DFT results

ordered Sr0.5Ca0.5ScAsO (Pm) was studied in DFT (PBEsol) (remark: doubtful: it relaxed to a cell whose proportions differ from the given one's by over 8%), where its formation energy equals -2.14 eV/atom.